Calculated properties

When Rb₂TbGaSi₄O₁₂ (C2/c, #15) is calculated with r²SCAN shifted to the HSE06 gap, the refractive index n (λ → ∞) is 1.58, the electronic dielectric constant is 2.50, the optical constant n at 589 nm is 1.59, the birefringence in the long-wavelength limit is 0.009, the birefringence (λ = 589 nm) is 0.010 and the Abbe number is 69. We ran r²SCAN+rVV10 shifted to the HSE06 gap on C₁₃H₁₄N₆O₂ (P1̄, #2) and found that its refractive index n (λ → ∞) is 1.74, its electronic dielectric constant is 3.04, its optical constant n at 589 nm is 1.78, its birefringence in the long-wavelength limit is 0.215, its birefringence (λ = 589 nm) is 0.244 and its Abbe number is 24. We ran r²SCAN shifted to the HSE06 gap on LuBi₂O₄I (P4/mmm, #123) and found that its refractive index n (λ → ∞) is 2.42, its electronic dielectric constant is 5.88, its optical constant n at 589 nm is 2.56, its birefringence in the long-wavelength limit is 0.066, its birefringence (λ = 589 nm) is 0.080 and its absorption threshold for vertical transitions at α = 1 μm⁻¹ is 2.78 eV. We ran r²SCAN+U shifted to the HSE06 gap on MgMn6Nb4O18 (P3) and found that its refractive index n (λ → ∞) is 2.29, its electronic dielectric constant is 5.25, its optical constant n at 589 nm is 2.40, its birefringence in the long-wavelength limit is 0.100, its birefringence (λ = 589 nm) is 0.267 and its absorption threshold for vertical transitions at α = 1 μm⁻¹ is 1.70 eV. When K₃CoRh₂Se₆ (C2/m, #12) is calculated with r²SCAN shifted to the HSE06 gap, the refractive index n (λ → ∞) is 3.04, the electronic dielectric constant is 9.27, the optical constant n at 589 nm is 4.11, the birefringence in the long-wavelength limit is 0.643, the birefringence (λ = 589 nm) is 1.327 and the absorption threshold for vertical transitions at α = 1 μm⁻¹ is 1.98 eV. We ran r²SCAN+rVV10 shifted to the HSE06 gap on Rb2NaGeBr5 (Cmc21) and found that its refractive index n (λ → ∞) is 1.89, its electronic dielectric constant is 3.56, its optical constant n at 589 nm is 1.96, its birefringence in the long-wavelength limit is 0.047, its birefringence (λ = 589 nm) is 0.079 and its Abbe number is 14. We ran r²SCAN+rVV10 shifted to the HSE06 gap on CsKCeBr₆ (P3̄1c, #163) and found that its refractive index n (λ → ∞) is 1.75, its electronic dielectric constant is 3.07, its optical constant n at 589 nm is 1.85, its birefringence in the long-wavelength limit is 0.000, its birefringence (λ = 589 nm) is 0.004 and its absorption threshold for vertical transitions at α = 1 μm⁻¹ is 2.85 eV. We ran r²SCAN+rVV10 shifted to the HSE06 gap on Cs₂Pu₂ZrS₆ (C2/m, #12) and found that its refractive index n (λ → ∞) is 2.26, its electronic dielectric constant is 5.09, its optical constant n at 589 nm is 2.46, its birefringence in the long-wavelength limit is 0.284, its birefringence (λ = 589 nm) is 0.484 and its absorption threshold for vertical transitions at α = 1 μm⁻¹ is 2.32 eV. When Tl₂Co₃Cl₈ (C2/m, #12) is calculated with r²SCAN+U+rVV10 shifted to the HSE06 gap, the refractive index n (λ → ∞) is 1.90, the electronic dielectric constant is 3.61, the optical constant n at 589 nm is 1.95, the birefringence in the long-wavelength limit is 0.056, the birefringence (λ = 589 nm) is 0.065 and the Abbe number is 26. We ran r²SCAN shifted to the HSE06 gap on LiTlBi₂O₆ (R3, #146) and found that its refractive index n (λ → ∞) is 2.53, its electronic dielectric constant is 6.39, its optical constant n at 589 nm is 3.37, its birefringence in the long-wavelength limit is 0.046, its birefringence (λ = 589 nm) is 0.010 and its absorption threshold for vertical transitions at α = 1 μm⁻¹ is 1.96 eV. We ran r²SCAN+rVV10 shifted to the HSE06 gap on PSe (C2/m, #12) and found that its refractive index n (λ → ∞) is 2.87, its electronic dielectric constant is 8.21, its optical constant n at 589 nm is 3.26, its birefringence in the long-wavelength limit is 0.614, its birefringence (λ = 589 nm) is 0.754 and its absorption threshold for vertical transitions at α = 1 μm⁻¹ is 1.90 eV. When LiPdIO₆ (P3̄1c, #163) is calculated with r²SCAN shifted to the HSE06 gap, the refractive index n (λ → ∞) is 2.24, the electronic dielectric constant is 5.01, the optical constant n at 589 nm is 2.35, the birefringence in the long-wavelength limit is 0.318, the birefringence (λ = 589 nm) is 0.385 and the Abbe number is 14.